Calculated properties

| Crystal | Symmetry | System | Theory | Remark | Result |
|---|---|---|---|---|---|
| carbon dioxide | Pa-3, No. 205 | under 1.5 GPa pressure | MS2 | doubtful | hole mass (harmonic mean over directions) 4.291 m_e |
| Be<sub>2</sub>Cu<sub>2</sub>Ca<sub>3</sub>P<sub>4</sub> | P-3m1, No. 164 | - | PBEsol | - | theoretical band gap 0.00 eV |
| Ga<sub>3</sub>Rh<sub>4</sub>Zr | R-3m, No. 166 | +1% isotropic strain within the (0001) plane | WC | - | density of states within about 0.2 eV of the Fermi level 0.597 states/eV per atom |
| Pt3CoGe4 | Pm | - | HSE06 | - | volume 15.3 Å³/atom |
| Ta4Mn | I4/m | on the lattice of Ta4Mo | AM05 | - | density of states within about 0.2 eV of the Fermi level 0.934 states/eV per atom |
| CuV3O8 | C2/m | +0.5% biaxial strain in the (010) plane | r²SCAN | doubtful | theoretical smallest direct gap 0.507 eV |
| ordered NbCoSi<sub>0.5</sub>Ge<sub>0.5</sub> | P-4m2, No. 115 | - | PBEsol | doubtful | hole mass (harmonic mean over directions) 0.557 m_e |
| IrCo<sub>3</sub>TaW | R3m, No. 160 | - | HSE06 | - | density of states within about 0.2 eV of the Fermi level 0.514 states/eV per atom |